Al$_{2}$O$_{9}$Se$_{3}$ (space group P6$_{3}$/m), (10$\bar{1}$0) face, O-terminated, with Se and 2 O beneath, from the bulk band edges; hybrid DFT (HSE06); electron affinity: 2.58 eV
AlGdO$_{3}$ (space group R$\bar{3}$c), (10$\bar{1}$4) face, O-terminated, with GdAlO beneath, from the bulk band edges; DFT (r2SCAN); electron affinity: 2.61 eV
monoclinic Ca$_{2}$Nb$_{2}$O$_{7}$, (100) face, O-terminated, with Nb, O and NbO beneath, from the bulk band edges; hybrid DFT (HSE06); ionization energy: 7.35 eV
Ag5SbS4 (space group Cmc21), Ag vacancy, site 8b at 0.19 0.06 0.35; hybrid DFT (HSE06); transition level above valence band (0/-1): 0.04 eV; transition level below conduction band (0/-1): 1.52 eV
BaF$_{6}$Ni (space group R$\bar{3}$m), (11$\bar{2}$0) face, terminated by 2 F, with BaNiF$_{2}$ beneath, from the bulk band edges; hybrid DFT (HSE06); ionization energy: 10.63 eV
Sr2NdBiO6 (space group P21/c), (11-3) surface, ending in 3 O over O, from the bulk band edges; hybrid DFT (HSE06) (remark: 4f levels left out); ionization energy: 7.03 eV
Li$_{2}$O$_{7}$W$_{2}$ (space group P$\bar{1}$), oxygen-site chlorine, 2i site at (0.08, 0.71, 0.87); r2SCAN with HSE06 band edges; zero phonon line (hole capture at charge 0): 3.60 eV; relaxation energy (hole capture at charge 0): 0.84 eV; mean phonon energy (hole capture at charge 0): 81 meV; lower bound on the Huang Rhys factor (hole capture at charge 0): 10.3; classical barrier to nonradiative capture (hole capture at charge 0): 2.26 eV; emission peak if radiative (hole capture at charge 0): 2.76 eV
ilmenite-type CuO$_{3}$V (space group R$\bar{3}$), vanadium vacancy, under the most favorable growth conditions for the defect; r2SCAN with HSE06 band edges (remark: further charges may be stable); formation energy with Fermi level in mid gap: 3.15 eV
D022 HfGa3 (space group I4/mmm), (001) surface, ending in 2 Ga over HfGa; DFT (r2SCAN); work function: 4.65 eV
Ag$_{2}$S$_{2}$SnTe (space group Cmc2$_{1}$), (010) face, terminated by 2 Ag, with 2 S beneath, from the bulk band edges; hybrid DFT (HSE06); electron affinity: 4.78 eV
La$_{3}$N$_{2}$Sn (space group Pmmn), (010) face, N-terminated, with La beneath; r2SCAN+rVV10; work function: 2.86 eV
antifluorite Li$_{2}$O, lithium-site vanadium; hybrid DFT (HSE06); transition level above valence band (0/-1): 5.86 eV; transition level below conduction band (0/-1): 0.79 eV
B1 AsTh, (111) face, As-terminated, with Th beneath and, on the other side, Th-terminated, with As beneath; r2SCAN+rVV10; mean surface energy: 2.20 J/m²; mean tensile surface stress averaged over directions: 0.1 N/m
Al$_{4}$GeRu$_{5}$ (space group P4/mmm), (101) face, RuAl-terminated, with RuAl and RuGe beneath; DFT (r2SCAN); outer atoms move out from slab middle (Al): -0.18 Å; outer atoms move out from slab middle (Ru): -0.26 Å
Ba$_{3}$F$_{10}$Hf (space group Cmcm), barium-site potassium, 4c position, (x, y, z) = (0, 0.11, 0.25); r2SCAN with HSE06 band edges (remark: further charges may be stable); unpaired electrons (charge 0): 1; unpaired electrons (charge -1): 0.00
cubic La$_{2}$O$_{3}$, oxygen vacancy; DD-RSH-CAM; zero phonon line (hole capture at charge +1): 3.93 eV; relaxation energy (hole capture at charge +1): 0.81 eV; mean phonon energy (hole capture at charge +1): 49 meV; lower bound on the Huang Rhys factor (hole capture at charge +1): 16.6; classical barrier to nonradiative capture (hole capture at charge +1): 2.99 eV; emission peak if radiative (hole capture at charge +1): 3.12 eV
Mg2CdSe3 (space group Cc), neutral Se vacancy, site 4a at 0.37 0.09 0.12, Se-rich; r2SCAN+rVV10; formation energy: 3.44 eV
low-temperature Al$_{11}$Mn$_{4}$, (010) face, terminated by half a plane of Al, with Al and Mn beneath; DFT (r2SCAN); moment within spheres of topmost atoms (Mn): 3.46 μB
AsCuK$_{2}$ (space group Cmcm), migration of the copper interstitial, ion charge: 1, path: the easiest; r2SCAN+rVV10 on a learned potential's paths; migration barrier: 0.28 eV
m-O$_{2}$Zr, yttrium–yttrium defect pair (Y$_{\mathrm{Zr}}$–Y$_{\mathrm{Zr}}$); hybrid DFT (HSE06); binding energy (positive if they attract) (Y_Zr(0) + Y_Zr(0) → Y_Zr–Y_Zr(0)): 1.16 eV; binding energy (positive if they attract) (Y_Zr(-1) + Y_Zr(-1) → Y_Zr–Y_Zr(-2)): -0.15 eV
Ca$_{2}$LaNbO$_{6}$ (space group R3), lanthanum-site magnesium; r2SCAN with HSE06 band edges (remark: further charges may be stable); zero phonon line (electron capture at charge 0): 4.11 eV; relaxation energy (electron capture at charge 0): 1.37 eV; mean phonon energy (electron capture at charge 0): 52 meV; lower bound on the Huang Rhys factor (electron capture at charge 0): 26.3; classical barrier to nonradiative capture (electron capture at charge 0): 1.36 eV; emission peak if radiative (electron capture at charge 0): 2.74 eV
ClCrI$_{2}$ (space group C2/m); r2SCAN+U+rVV10; magnetisation: 0.28 T
Cl$_{2}$LuS$_{2}$Sc (space group Pmm2); hybrid DFT (HSE06); theoretical layer band gap: 3.28 eV
BaGe$_{2}$O$_{5}$ (space group Cmce), germanium-site cobalt, Wyck. 8f, x/a = 0, y/b = 0.17, z/c = 0.82; r2SCAN with HSE06 band edges; transition level above valence band (+1/0): 1.12 eV; transition level below conduction band (+1/0): 2.79 eV; transition level above valence band (0/-1): 2.04 eV; transition level below conduction band (0/-1): 1.87 eV; transition level above valence band (-1/-2): 3.81 eV; transition level below conduction band (-1/-2): 0.10 eV